DFT results

tetragonal V5Cr4 in I4/mmm, tetragonal, (110) surface, 6.1 Å film | hybrid DFT (HSE06) | work function 4.96 eV